DFT results

YFe2Al2 (I4/mmm), spins alternating (110) planes by r2SCAN-L → magnetization M 0.0 μB per atom
Mg<sub>2</sub>Sc<sub>3</sub>MnS<sub>8</sub> (R-3m) by r2SCAN → magnetization M 0.3 μB per atom
Bi<sub>2</sub>RuAlO<sub>6</sub> (R-3m) by rSCAN → magnetization M 0.1 μB per atom
RbMgCrCl6 (P312), on the lattice of RbMgCrBr6 by r2SCAN → magnetization M 0.3 μB per atom
Ba<sub>2</sub>RuNbO<sub>6</sub> (I4/mmm) by BEEF-vdW → magnetization M 0.1 μB per atom
IrCu (Pm-3m) by r2SCAN → magnetization M 0.5 μB per atom
Mn<sub>7</sub>CuN<sub>2</sub> (P4/mmm) by HSE06 → magnetization M 2.6 μB per atom
Rh5Mn (P-3m1) by PBEsol → magnetization M 0.2 μB per atom
Co<sub>3</sub>Ir (Immm) by r2SCAN → magnetization M 1.7 μB per atom
BaSrCrSnO<sub>6</sub> (F-43m), ε<sub>biax</sub> = +3% in the (001) plane, all other strains zero by r2SCAN → magnetization M 0.2 μB per atom
AuNiCo6In4 (P3m1) by vdW-DF2 → magnetization M 0.6 μB per atom
FrKMnF<sub>5</sub> (Pmmm) by r2SCAN+rVV10 → magnetization M 0.0 μB per atom
AlB2-type CrB2 (P6/mmm), +3% biaxial strain in the (0001) plane, other dimensions held by r2SCAN → magnetization M 0.7 μB per atom
Co4Ga3Ge (R-3m), on the lattice of Co4Ga3Sn by HSE06 → magnetization M 0.5 μB per atom
CoRu<sub>2</sub>Cu (P4/mmm) by WC (remark: doubtful) → magnetization M 0.2 μB per atom
U<sub>2</sub>RhMg<sub>8</sub> (P4/mmm) by TM → magnetization M 0.6 μB per atom